Computed values

Crystal; Symmetry; System; Method; Calculated band gap [eV]
Fe2TeSeS2; Pm; +3% biaxial strain in the (100) plane, other dimensions held; MS2; 0.16
BaSrZrTiO6; F-43m; +4.5% uniaxial strain along [001]; GLLB-SC; 4.54
MgZnSe2; I-42d; -; PBE0; 3.68
Ta2AuNiCu2In2; P-4m2; -; r²SCAN+rVV10; 0.00
Sr2Zn2As3; C2/m; -3.6% biaxial strain in the (001) plane; HSE06; 0.50
TlBr2I; P63/mmc; -; LDA; 1.71
YSb2O4Cl; P4/mmm; -; revPBE0; 2.44
NbNi; P4/mmm; on the lattice of NbPd; PBEsol; 0.00
BaCo2Ge2; I4/mmm; -; LDA; 0.00
CsLaSTe; R3m; -2.4% biaxial strain in the (0001) plane; PBEsol; 1.29
IrRu5; Cmmm; at 3 GPa; PBEsol; 0.00
Nb2MoReSe8; P3m1; -3% biaxial strain in the (0001) plane; MN12-SX; 0.00